Simulation summary

* Mo4SSe3Te4 in #156, +1.6% biaxial (0001) strain at constant perpendicular cell length: PBE+D3(BJ) strain energy 5.989 meV per atom, mean biaxial stress (tension positive) 2.954 GPa
* ZrTiGeSi3 in #5, -2% isotropic strain within the (001) plane: PET-OMat-S (machine-learned potential) strain energy 10.94 meV per atom, mean biaxial stress (tension positive) -5.696 GPa
* ordered HfS0.25Se1.75 in #8, +1.2% isotropic strain within the (100) plane: MACE-MPA-0+D3(BJ) (machine-learned potential) strain energy 2.708 meV per atom, mean biaxial stress (tension positive) 1.498 GPa
* wolframite-type scandium orthotantalate in #13, uniaxial strain ε = +3% along [001]: r2SCAN meta-GGA strain energy 7.342 meV per atom, stress along the uniaxial loading direction (positive for tension) 6.986 GPa